Simulation summary

MgYPdAu [F-43m], (110) surface, 7.2 Å thick; HSE06; DOS within ~0.2 eV of E_F 0.510 states/eV per atom